First-principles data

Mg2SnGe2O8 (space group No. 12) by HSE06 hybrid DFT → calculated band gap 4.7 eV
Ag4Al3GaS8 (space group No. 5) by PET-OMAD-S (machine-learned potential) → incompressibility 71 GPa
Au2Ag12In5 (space group No. 12) by optPBE-vdW (remark: doubtful: it includes the strain energy of another functional's geometry) → formation energy 0.0 eV/atom
Ir2Rh2Zn2AlIn (space group No. 111) by HSE06 hybrid DFT → calculated band gap 0.0 eV
Ga4AlAsSb4 (space group No. 44) by HISS+SOC → calculated largest energy gap near the Fermi level 0.998 eV, calculated ε(lowest unoccupied) − ε(highest occupied) 0.998 eV
Pd4Ag (space group No. 166), (10-11) surface, 9.5 Å thick layer by r2SCAN meta-GGA → WF 4.8 eV
Sc2Pt5Ge (space group No. 55), substitutional Zr on the Sc site, substituted fraction x = 1/8 by r2SCAN meta-GGA → substitution energy E_sub 0.8 eV
RbPtO6I (space group No. 149) by r²SCAN+D3(BJ) → cell volume per atom 16 Å³/atom
BaMnGa3 (space group No. 123) by PBEsol+DMFT → largest long-lived d-shell local moment in the paramagnetic state 0.713 μ_B, largest instantaneous d-shell magnetic moment 2.203 μ_B
Cd6S2Se3Te (space group No. 157) by r2SCAN meta-GGA → cell volume per atom 29 Å³/atom
Y6PtZn5 (space group No. 65), (010) surface, 14.9 Å thick layer by r²SCAN+SOC → WF 3.6 eV
CrIr4, (110) film, about 8 Å thick ({210} on the underlying cubic axes), with Au for the outermost Ir by PBEsol+DMFT → largest long-lived d-shell local moment in the paramagnetic state 1.738 μ_B, largest instantaneous d-shell magnetic moment 2.644 μ_B, quasiparticle mass renormalisation 1.980
Cd2Zn3Se5 (space group No. 160), neutral Se vacancy defect (site 4 of 5), 40-atom supercell, elemental reference states by DFT (PBEsol) → formation energy E_f 2.4 eV
Na2BiSbTe4 (space group No. 10), neutral Te vacancy defect (next to 2 Bi, 3 Na and 1 Sb), 32-atom supercell, elemental reference states by r2SCAN meta-GGA → formation energy E_f 2.0 eV
SrLaVO4 (space group Cmcm) by HSE06 hybrid DFT (remark: doubtful) → calculated band gap 0.7 eV
AuAg4In (space group No. 12), (100) surface, 17.3 Å thick layer by HSE06 hybrid DFT → calculated band gap 0.0 eV
Sr3WO6 (space group No. 14), substitutional Mg on the Sr site (8-fold site), 8.33% Mg doping by HSE06 hybrid DFT → unit-cell edge length a 5.781 Å, unit-cell parameter b 5.979 Å, lattice constant c 10.15 Å, average distance from the dopant site to its 8 nearest neighbors 2.686 Å, ΔV/V (per-atom volumes) -2.090 %
Sc3Pd2NiSn3 (space group No. 189), neutral Sn on the Pd site, 27-atom supercell, elemental reference states by BEEF-vdW (remark: doubtful: it includes the strain energy of another functional's geometry) → formation energy E_f 2.4 eV
InAl5As5Sb (space group No. 8), neutral H at an interstitial site, 36-atom supercell, elemental reference states by PET-OMat-S (machine-learned potential) → formation energy E_f 1.0 eV
Ni3CuAl2 (space group No. 123) by WC (remark: doubtful: the average over energy may be far from the value at the Fermi level itself, and can even change the other way) → near-Fermi-level density of states (DOS, window half-width ≈ 0.4 eV) 0.473 states/eV per atom
WMoAl2N4 (space group No. 156), (11-20) surface, 4.5 Å thick layer by HISS → EA 3.0 eV
NbCo3Ni3Al (space group Amm2), neutral Ni-on-Al antisite, 32-atom cell, from the pure elements by DFT (PBEsol) → formation energy E_f 1.5 eV
La2GaAl4Si (space group No. 38) by PET-MAD-S 1.6 (machine-learned potential) → cell volume per atom 22 Å³/atom
Ta3Mo (space group P21/m), (100) surface, 10.6 Å film by EAM (force field) → surface energy per unit area 2.4 J m-2